methyl-functionalized amorphous SiO2 (model of SiOCH) with 2.8 Si-CH3/nm² and 1.4 OH/nm², reaction O-H* + Ru(tmm)(CO)3 → O-Ru(CO)3(tmm·H)* (Ru(tmm)(CO)3 = tricarbonyl(trimethylenemethane)ruthenium) at a full inhibitor layer of butanoic acid (bound by nPrCOOH + OH* → C4H7O2* + H2O; 0.7 per nm²), supercell area 1.45 nm², p_gas = 10 Pa | transition-state theory on rev-vdW-DF2//r²SCAN+rVV10 (remark: not checked against measurements; one patch of a glass that a learned potential made; the product can fall back, so it assumes a further step that takes 1 s; the slab may have a lower form; with estimated vibrations) | log10 of the net rate per site in s⁻¹, ignoring competing reactions (150 °C) -29.2 | log10 of the net rate per site in s⁻¹, ignoring competing reactions (250 °C) -26.3 | log10 of the net rate per site in s⁻¹, ignoring competing reactions (350 °C) -24.3